Formula, Space group, System, Theory, Remark, Result
a-In–Ga–Zn–O with cation ratio In:Ga:Zn = 2:3:1, -, "Zn atom (bonded to 4 O; 2.89 Å from the defect) at an O vacancy (charge +2; the missing O was bonded to 1 In, 1 Ga and 1 Zn; nearest metals In at 2.8 Å, Zn at 2.9 Å, Ga at 3.1 Å, In at 3.3 Å and Ga at 3.5 Å)", LAK on r²SCAN geometries, such values missed their lab check; a learned potential made the glass; includes a lasting rearrangement of the glass, electric quadrupole interaction constant C_Q(⁶⁷Zn) 32.9 MHz
ScNi, Pm-3m, r2SCAN structure, LAK + Boltzmann transport with a constant mean free path, the same calculation in r2SCAN missed its lab check, apparent carrier concentration from the magnitude of the mean Hall coefficient at 295 K 20.0 ×10²² cm⁻³; Hall mobility at 295 K divided by the mean free path in nm 0.437 cm² V⁻¹ s⁻¹
regular near-interface Si–Si bond in SiO2/Si0.75Ge0.25(001) (Si0.75Ge0.25 pseudomorphic to Si), -, "1.6 Å into the Si0.75Ge0.25 from interface 1, total charge 0, reaction: Si-Si + NH3 → Si-NH2 + H-Si", HISS + transition-state theory with a kT/h prefactor, one path at one site in one model; the bonds that change differ from those named; the start differs between HSE06 and r2SCAN; not checked against measurements, log10 of the ZPE-corrected forward rate constant in s⁻¹ at 125 °C -20.0; log10 of the ZPE-corrected forward rate constant in s⁻¹ at 400 °C -6.3
the aqueous cleavage of the Si-C bond of Si(OH)3-CH3 (a cluster model of a low-k organosilicate) by HF with H3O⁺, -, "3 further explicit waters, etchant at 1 mol/L, its parts already together, associative path", ωB97M-V/C-PCM//B3LYP-D4, this method missed its lab check; the change with temperature is unreliable, log10 of the per-bond transition state theory rate in s⁻¹ at 80 °C with 1 M preformed etchant complex -12.7
Ir, Fm-3m, "Ir migration by the vacancy mechanism, self-diffusion", optB86b-vdW on r²SCAN geometries, -, diffusion activation energy at the equilibrium vacancy concentration 4.31 eV
product complex of the gas-phase protolysis Ru(C2H5)Cp(CO)2 + HI → Ru(C2H5)I(CO)2 + CpH, -, singlet, ωB97M-V//ωB97X-D3(BJ), not checked against measurements, ΔH_298 with respect to the isolated reactants 6.1 kJ mol⁻¹
CoSi2 (cobalt disilicide), Fm-3m, "fluorite-type structure, in biaxial tension in (100), equal strains in the plane, free along its normal", r2SCAN, -, perpendicular strain ε_⊥ at an in-plane biaxial strain of 0.8% -0.9 %; perpendicular strain ε_⊥ at an in-plane biaxial strain of 2% -2.2 %; perpendicular strain ε_⊥ at an in-plane biaxial strain of 4% -4.0 %; perpendicular strain ε_⊥ at an in-plane biaxial strain of 6% -5.5 %; perpendicular strain ε_⊥ at an in-plane biaxial strain of 8% -6.7 %; perpendicular strain ε_⊥ at an in-plane biaxial strain of 10% -7.7 %
isolated neutral B–Mg atom pair, -, "lowest electronic state found, relative to the separate atoms", scalar-relativistic CCSD(T), not checked against measurements, potential energy of interaction with the atoms 0.3 Å apart 692.7 eV; potential energy of interaction with the atoms 0.35 Å apart 497.9 eV; potential energy of interaction with the atoms 0.4 Å apart 361.5 eV; potential energy of interaction with the atoms 0.45 Å apart 265.3 eV; potential energy of interaction with the atoms 0.5 Å apart 197.3 eV; potential energy of interaction with the atoms 0.6 Å apart 114.0 eV
"Ca and Si co-doped wurtzite AlN (8.33% and 8.33% of cation sites, respectively)", -, "(0001) film at -2% biaxial strain, one quasi-random Al40Ca4Si4N48 cell, single domain", PBEsol, not checked against measurements, stiffness coefficient C11 360 GPa; stiffness coefficient C12 151 GPa; stiffness coefficient C13 113 GPa; stiffness coefficient C33 356 GPa; stiffness coefficient C44 86 GPa
Mo monomer on a monolayer of W strained pseudomorphically to Ru(0001), -, -, transition-state theory on r²SCAN+rVV10, not checked against measurements; the added element's arrangement is assumed, hopping rate per path in the easiest direction at 25 °C 1.5e+08 s⁻¹; hopping rate per path in the easiest direction at 100 °C 1.1e+09 s⁻¹; hopping rate per path in the easiest direction at 250 °C 1.1e+10 s⁻¹; hopping rate per path in the easiest direction at 400 °C 3.9e+10 s⁻¹
α-cristobalite SiO2(101) with 4.9 single silanols per nm², -, "band of the O-H stretch of hydrogen-bonded OH bonded to Si (the highest in wavenumber of 3 such; one mode per cell) at the reacting site after the step O-H* + Si(nPr)(OMe)3 → O-Si(nPr)(OMe)2* + MeOH, 1.6 nm² cell", rev-vdW-DF2, such values missed their lab check in r2SCAN+rVV10; the product may have lower forms, harm. freq. 3460 1/cm
C, Fd-3m, "O on C's site next to a vacancy of C, charge -2, spin 1, about Cs symmetry, nucleus: C with 4 C at 1.54 to 1.55 Å, 2.43 Å from the atom with the most spin, mean of 2 alike", HSE06, -, isotropic ¹³C hyperfine coupling constant 15.8 MHz; dipolar ¹³C hyperfine coupling constant T (A∥ = a_iso + 2T) 1.94 MHz; net unpaired spin inside the atomic Voronoi polyhedron 0.030 electrons; s-orbital spin population in the atom's PAW sphere 0.005 electrons; p-orbital spin population in the atom's PAW sphere 0.018 electrons
gas-phase dissociation EtNH2⁺ → CH2NH2⁺ + CH3, -, parent molecule: ethylamine, ωB97M-V//ωB97X-D3(BJ), not checked against measurements, D(0 K) 0.99 eV
P at the Mo(110)/TiN(001) coincidence interface, -, "one solute atom per 0.84 nm², matched at 12:10 surface cells, rotated by 26.2°, TiN strained by -1.9% and -4.1%", RPBE, "the same calculation in r2SCAN missed its lab check; an idealized interface, with no sites tried inside the TiN; the fracture surfaces are metastable", "change in ideal work of separation per segregant atom, Rice-Wang thermodynamic model, segregant on the Mo fracture surface (negative if embrittling) -0.65 eV"
Ru at the Σ13 (510)[001] symmetric tilt grain boundary in bcc Mo, -, 1.32 solute atoms per nm², PBEsol, the same calculation in r2SCAN missed its lab check, "segregation energy at the most favorable segregation site, referenced to the lowest-energy bulk Mo site (negative means segregation is favorable) -0.82 eV"
"Hf(OEt)4 adsorbed on TiN(111), with a full layer of NH in the places of the next N", -, "coverage 0.68 per nm², intact", r²SCAN+rVV10, an idealized termination, "E_def,surf 0.79 eV; adsorbate deformation energy 2.91 eV; interaction energy of the deformed adsorbate and surface -5.07 eV; nonlocal dispersion contribution to the adsorption energy -1.01 eV"
substitutional chlorine impurity (Cl_O) in amorphous In-Ga-Zn-O of composition In:Ga:Zn = 1:4:1, -, "at an O site originally bonded to Ga at 1.83 Å, Ga at 1.92 Å, Ga at 2.15 Å, Fermi level at the conduction band minimum, against ½Cl2 and ½O2", DD-PBE0, a learned potential made the glass; not checked against measurements; one site in one model; includes a lasting rearrangement of the glass, charged-state formation energy (q = -1) 3.15 eV
gas-phase reaction WOCl3 → WCl3 + O, -, -, r²SCAN-D4//PBE0-D3(BJ), not checked against measurements, reaction enthalpy Δ_rH at T = 298 K 689.9 kJ mol⁻¹
amorphous In-Ga-Zn oxide (In:Ga:Zn = 4:1:1), -, "In atom (bonded to 6 O at 2.12 to 2.39 Å), defect-free, quenched sample 4", r²SCAN with semicore states, "such values missed their lab check, which had only other elements; a learned potential made the glass", ¹¹⁵In quadrupole coupling C_Q (eQV_zz/h) 238 MHz
bare cobalt (0001) substrate, -, "band of the in-plane vibration of H bonded to three Co (the lower in wavenumber of 2 such; one mode per cell) at the reacting site after the step EtSH → SEt* + H* (EtSH dissociates at a bond to H), 0.8 nm² cell", r²SCAN+rVV10, such values missed their lab check in r2SCAN+rVV10; the product may have lower forms, harm. freq. 904 1/cm; harmonic wavenumber with deuterium substituted for hydrogen 639 1/cm
Si, Fd-3m, "Tl on Si's site at the extrinsic stacking fault on (111), charge -1, relative to its site in the bulk", r²SCAN (VASP), not checked against measurements, "E_seg (cubic stacking, 1.2 Å from the fault midplane) -0.023 eV; site energy at 2.0 Å from the fault center (hexagonal stacking) -0.085 eV; site energy at 4.3 Å from the fault center (hexagonal stacking) -0.089 eV; E_seg (cubic stacking, 5.1 Å from the fault midplane) -0.029 eV; E_seg (cubic stacking, 13.8 Å from the fault midplane) -0.001 eV"
HfZrO4 (HZO), Cmmm, "F substitutional on O (F_O), on the 4g site with 1 Hf + 2 Zr neighbours at a mean 2.10 Å", HSE06, a lower state may be missing; a further charge may be stable; this method missed its lab check, highest stable charge state 1 e
ZnTe (zinc telluride), F-43m, C substitutional on Te (C_Te), DD-RSH-CAM, -, nearest-neighbor C-Zn distance (charge state 0) 2.01 Å; displacement of C from the lattice site in charge state 0 0.60 Å; nearest-neighbor C-Zn distance (charge state -1) 2.02 Å; displacement of C from the lattice site in charge state -1 0.10 Å; nearest-neighbor C-Zn distance (charge state -2) 1.98 Å; displacement of C from the lattice site in charge state -2 0.01 Å
"Mg and Zr co-doped wurtzite AlN (12.5% and 12.5% of cation sites, respectively)", -, "stress-free, one quasi-random Al36Mg6Zr6N48 cell", LDA, the same calculation in HSE06 missed its lab check, computed bandgap (counting any defect levels) 1.83 eV